DFT (LDA) predicts that Al4CuPtY2 [Amm2, no. 38] (remark: doubtful: it includes the strain energy of another functional's geometry) has a heat of formation of -0.74 eV atom⁻¹.

hybrid DFT (HSE06) predicts that CsRbH2Te2 [Pm] (remark: doubtful: it includes the strain energy of another functional's geometry) has a heat of formation of -0.61 eV atom⁻¹.

hybrid DFT (HSE06) predicts that Sc2Zn6Zr [P6/mmm, no. 191] (remark: doubtful: it includes the strain energy of another functional's geometry) has a heat of formation of -0.34 eV atom⁻¹.

PBEsol+D3(BJ) predicts that CdF6Sn [P312, no. 149] has a heat of formation of -2.38 eV atom⁻¹.

revTPSS gives GaBPSb [I212121] (remark: doubtful: it includes the strain energy of another functional's geometry) a heat of formation of 0.06 eV atom⁻¹.

DFT (r2SCAN) gives W8Al3C [P422] a heat of formation of 0.29 eV atom⁻¹.

WC gives Ba2Ca2As2O [I4/mmm] a heat of formation of -1.92 eV atom⁻¹.

DFT (PBEsol) gives Sr4Zn [I4/mmm] a heat of formation of -0.05 eV atom⁻¹.